Computed values

crystal	space group	system	theory	distance from F to In (the 2 nearest In among the neighbors of F and of its starting site) [Å]	distance from F to In (the 3rd to 4th nearest In among the neighbors of F and of its starting site) [Å]
zinc-blende InP	F-43m	F on P's site, charge +2, F relaxed off the site	HSE06	2.26	3.52